* LuZrN$_{2}$(001) slab in #129, slab: large: r2SCAN E$_{ads}$(H) from r2SCAN -0.04 eV
* Cu$_{3}$Ge(10$\bar{1}$0) slab in #194, slab: large: r2SCAN E$_{ads}$(H) from r2SCAN -0.35 eV, CH$_{3}$ adsorption energy using the regularized-restored SCAN (r²SCAN) functional 0.49 eV, E$_{ads}$(H) − E$_{ads}$(CH$_{3}$) (r²SCAN) -0.84 eV
* Y$_{4}$Cu$_{33}$(0001) slab in #164, slab: large: r2SCAN E$_{ads}$(H) from r2SCAN -0.35 eV, E$_{ads}$(S) from r2SCAN -1.30 eV, E$_{ads}$(H) − E$_{ads}$(S) (r2SCAN) 0.95 eV
* Ni$_{8}$Zn$_{3}$Ga$_{3}$Sn$_{10}$(0001) slab in #160, slab: large: r2SCAN E$_{ads}$(H) from r2SCAN 0.05 eV, CO adsorption energy using the regularized-restored SCAN (r²SCAN) functional -0.77 eV, E$_{ads}$(H) − E$_{ads}$(CO) (r²SCAN) 0.82 eV
* LaAu$_{2}$HgCd$_{8}$(210) slab in #141, slab: large: r2SCAN E$_{ads}$(H) from r2SCAN -0.22 eV, CO adsorption energy using the regularized-restored SCAN (r²SCAN) functional -0.75 eV, E$_{ads}$(H) − E$_{ads}$(CO) (r²SCAN) 0.54 eV
* Pd$_{5}$AuSn$_{2}$(112) slab in #123: r2SCAN E$_{ads}$(H) from r2SCAN -0.55 eV, E$_{ads}$(S) from r2SCAN -0.94 eV, E$_{ads}$(H) − E$_{ads}$(S) (r2SCAN) 0.39 eV
* Fe4As5Se3 in P1, (100) surface, slab: large: r2SCAN E$_{ads}$(H) from r2SCAN 0.03 eV, E$_{ads}$(O) from r2SCAN 0.98 eV, E$_{ads}$(H) − E$_{ads}$(O) (r2SCAN) -0.96 eV
* FeB(111) slab in #63, slab: large: r2SCAN E$_{ads}$(H) from r2SCAN -0.43 eV
* Cu$_{4}$CdFeIn$_{2}$Te$_{8}$(102) slab in #81, slab: large: r2SCAN E$_{ads}$(H) from r2SCAN 0.21 eV, CO adsorption energy using the regularized-restored SCAN (r²SCAN) functional -0.79 eV, E$_{ads}$(H) − E$_{ads}$(CO) (r²SCAN) 1.00 eV
* Sr3Ir8Ge7Si in P4mm, (001) surface, slab: large: r2SCAN E$_{ads}$(H) from r2SCAN -0.28 eV, CO adsorption energy using the regularized-restored SCAN (r²SCAN) functional -0.22 eV, E$_{ads}$(H) − E$_{ads}$(CO) (r²SCAN) -0.06 eV
* MgHf$_{2}$N$_{3}$ in #71, slab: large: r2SCAN E$_{ads}$(H) from r2SCAN -0.47 eV
* Fe$_{2}$Ge$_{2}$Si(001) slab in #123, slab: large: r2SCAN E$_{ads}$(H) from r2SCAN -0.40 eV
* FeCo$_{4}$ZnSi$_{2}$(100) slab in #123, slab: large: r2SCAN E$_{ads}$(H) from r2SCAN -0.80 eV
* NiCu$_{2}$Ga$_{5}$(0001) slab in #166, slab: large: r2SCAN E$_{ads}$(H) from r2SCAN -0.40 eV
* Cu4Te2SeS in I-42m, (112) surface, slab: large: r2SCAN E$_{ads}$(H) from r2SCAN -0.54 eV, OOH adsorption energy using the regularized-restored SCAN (r²SCAN) functional 4.12 eV, E$_{ads}$(H) − E$_{ads}$(OOH) (r²SCAN) -4.66 eV
* Cu3O in I-4m2, (001) surface: r2SCAN E$_{ads}$(H) from r2SCAN 0.60 eV
* CoNi$_{5}$Sn$_{2}$(001) slab in #38, slab: large: r2SCAN E$_{ads}$(H) from r2SCAN -0.60 eV, E$_{ads}$(S) from r2SCAN -1.84 eV, E$_{ads}$(H) − E$_{ads}$(S) (r2SCAN) 1.23 eV
* BaFe$_{2}$As$_{2}$(001) slab in #139, slab: large: r2SCAN E$_{ads}$(H) from r2SCAN 0.34 eV, CO adsorption energy using the regularized-restored SCAN (r²SCAN) functional -0.54 eV, E$_{ads}$(H) − E$_{ads}$(CO) (r²SCAN) 0.88 eV
* Cu2NiAl in Pmma, (001) surface: r2SCAN E$_{ads}$(H) from r2SCAN -0.36 eV, CH$_{3}$ adsorption energy using the regularized-restored SCAN (r²SCAN) functional 0.73 eV, E$_{ads}$(H) − E$_{ads}$(CH$_{3}$) (r²SCAN) -1.09 eV
* Ti2ZnBi3 in P-4m2, (001) surface, slab: large: r2SCAN E$_{ads}$(H) from r2SCAN -0.21 eV, CH$_{3}$ adsorption energy using the regularized-restored SCAN (r²SCAN) functional 0.94 eV, E$_{ads}$(H) − E$_{ads}$(CH$_{3}$) (r²SCAN) -1.15 eV
* Ni$_{7}$Pt(111) slab in #225: r2SCAN E$_{ads}$(H) from r2SCAN -0.75 eV, OOH adsorption energy using the regularized-restored SCAN (r²SCAN) functional 3.39 eV, E$_{ads}$(H) − E$_{ads}$(OOH) (r²SCAN) -4.14 eV
* NbBC(010) slab in #63, slab: large: r2SCAN E$_{ads}$(H) from r2SCAN -0.45 eV
* TiRuO$_{4}$(010) slab in #65: r2SCAN E$_{ads}$(H) from r2SCAN -1.08 eV
* CoTe$_{3}$(001) slab in #58, slab: large: r2SCAN E$_{ads}$(H) from r2SCAN 0.01 eV, E$_{ads}$(S) from r2SCAN -0.04 eV, E$_{ads}$(H) − E$_{ads}$(S) (r2SCAN) 0.05 eV